DFT results

We ran DFT-r2SCAN on a (100)-oriented surface of Zr6MoRh (I4/mmm, tetragonal) (4.6 Å film) and found that its E_surf is 1.58 J/m².